With PBEsol+DMFT, we obtain for tetragonal intermetallic Ti$_2$Co$_4$GaAl (P4/mmm) a largest lasting moment of a d shell in the paramagnet of 0.366 μB and a largest instantaneous moment of a d shell of 1.582 μB. With PBEsol+DMFT, we obtain for chromium substituting for gallium (CrGa) in tetragonal Ga$_2$Te$_5$ (gallium telluride) (I4/m) (1 in every 8 substituted) a largest lasting moment of a d shell in the paramagnet of 3.670 μB and a largest instantaneous moment of a d shell of 3.844 μB. With PBEsol+DMFT, we obtain for a neutral platinum vacancy defect (VPt) in tetragonal intermetallic FeRh$_2$Pt (P4/mmm) (supercell of 32 atoms) a largest lasting moment of a d shell in the paramagnet of 2.766 μB and a largest instantaneous moment of a d shell of 2.964 μB. Calculations on tetragonal Ta$_2$WMo$_3$N$_4$ (tantalum tungsten molybdenum nitride) (P4mm) with PBEsol+DMFT yield a largest lasting moment of a d shell in the paramagnet of 0.071 μB and a largest instantaneous moment of a d shell of 1.699 μB. With PBEsol+DMFT, we obtain for a neutral lanthanum vacancy defect (Va$_{La}$) in tetragonal LaVNiP$_2$ (lanthanum vanadium nickel phosphide) (I-4m2) (supercell of 25 atoms) a largest lasting moment of a d shell in the paramagnet of 0.616 μB and a largest instantaneous moment of a d shell of 1.951 μB. With PBEsol+DMFT, we obtain for tetragonal intermetallic MnFe$_3$Co (I4mm) a largest lasting moment of a d shell in the paramagnet of 2.002 μB and a largest instantaneous moment of a d shell of 2.606 μB. Calculations on selenium substituting for nickel (SeNi) in rhombohedral Ba$_3$NiO$_4$ (barium nickel oxide) (R-3c) (1 in every 4 substituted) with PBEsol+DMFT yield a largest lasting moment of a d shell in the paramagnet of 1.892 μB and a largest instantaneous moment of a d shell of 1.934 μB. Calculations on rhombohedral Mn$_3$CrFe$_3$Co$_4$Si$_5$ (R3m) with PBEsol+DMFT yield a largest lasting moment of a d shell in the paramagnet of 2.888 μB and a largest instantaneous moment of a d shell of 3.184 μB. Calculations on neutral antisite platinum on the tantalum sublattice (PtTa) in orthorhombic intermetallic TaMoCo$_4$Pt$_2$ (Amm2) (supercell of 32 atoms) with PBEsol+DMFT yield a largest lasting moment of a d shell in the paramagnet of 0.600 μB and a largest instantaneous moment of a d shell of 1.795 μB. With PBEsol+DMFT, we obtain for rhombohedral Mn$_4$SiGe$_3$ (R3) a largest lasting moment of a d shell in the paramagnet of 0.945 μB, a largest instantaneous moment of a d shell of 2.117 μB and a mass enhancement of the quasiparticles of 2.170. Calculations on monoclinic TlFeS$_2$ (thallium iron sulfide) (C2/m) with PBEsol+DMFT (remark: not the ground state) yield a largest lasting moment of a d shell in the paramagnet of 0.697 μB, a largest instantaneous moment of a d shell of 1.950 μB and a mass enhancement of the quasiparticles of 1.655. Calculations on tetragonal intermetallic CrPd$_2$Ag (P4/mmm) with PBEsol+DMFT yield a largest lasting moment of a d shell in the paramagnet of 4.375 μB and a largest instantaneous moment of a d shell of 4.457 μB. Calculations on the (100) face of tetragonal CaNiO$_3$ (calcium nickel oxide) (I4/mcm) (slab thickness = 7.6 Å) with PBEsol+DMFT yield a largest lasting moment of a d shell in the paramagnet of 0.231 μB, a largest instantaneous moment of a d shell of 1.276 μB and a mass enhancement of the quasiparticles of 1.245. Calculations on aluminum substituting for cadmium (AlCd) in cubic Cs$_2$CdNiF$_6$ (cesium cadmium nickel fluoride) (Fm-3m) (1 in every 4 substituted) with PBEsol+DMFT (remark: not the ground state) yield a largest lasting moment of a d shell in the paramagnet of 1.949 μB and a largest instantaneous moment of a d shell of 1.962 μB. With PBEsol+DMFT, we obtain for Mg substituting for Pt in VPt3 (Pm-3m) (1 in 24) a largest lasting moment of a d shell in the paramagnet of 1.479 μB and a largest instantaneous moment of a d shell of 2.274 μB. Calculations on orthorhombic perovskite ScVO$_3$ with PBEsol+DMFT yield a largest lasting moment of a d shell in the paramagnet of 1.906 μB and a largest instantaneous moment of a d shell of 2.135 μB. With PBEsol+DMFT, we obtain for TaWMoP3 (P-6m2) a largest lasting moment of a d shell in the paramagnet of 0.098 μB and a largest instantaneous moment of a d shell of 1.729 μB. With PBEsol+DMFT, we obtain for tetragonal intermetallic FeRh$_6$Pt (P4/mmm) a largest lasting moment of a d shell in the paramagnet of 2.302 μB and a largest instantaneous moment of a d shell of 2.694 μB. With PBEsol+DMFT, we obtain for orthorhombic intermetallic Cr$_2$PtRh$_5$ (Fmm2) (small pair separation) a largest lasting moment of a d shell in the paramagnet of 2.179 μB and a largest instantaneous moment of a d shell of 2.920 μB. With PBEsol+DMFT, we obtain for trigonal intermetallic YPtNi (P31m) a largest lasting moment of a d shell in the paramagnet of 0.062 μB and a largest instantaneous moment of a d shell of 0.999 μB. Calculations on a (001) surface slab of RbTiSe$_2$ (rubidium titanium selenide) (approximately 8 Å thick, indexed in the ordered unit cell, with S on the outermost Se sites) with PBEsol+DMFT yield a largest lasting moment of a d shell in the paramagnet of 0.985 μB and a largest instantaneous moment of a d shell of 1.648 μB. With PBEsol+DMFT, we obtain for a neutral oxygen vacancy defect (VO) (next to 1 Au and 2 Mn) in monoclinic MnAuO$_3$ (manganese gold oxide) (P2$_1$/m) (supercell of 30 atoms) (remark: not the ground state) a largest lasting moment of a d shell in the paramagnet of 3.932 μB and a largest instantaneous moment of a d shell of 4.018 μB. Calculations on chromium substituting for aluminum (CrAl) (4-fold site) in rhombohedral Al$_4$C$_3$ (1 in every 36 substituted) with PBEsol+DMFT yield a largest lasting moment of a d shell in the paramagnet of 2.577 μB and a largest instantaneous moment of a d shell of 2.936 μB. Calculations on substitutional vanadium (site 2 of 3) in open-framework Si (Si24) (1 in every 36 substituted) with PBEsol+DMFT yield a largest lasting moment of a d shell in the paramagnet of 3.000 μB and a largest instantaneous moment of a d shell of 3.305 μB.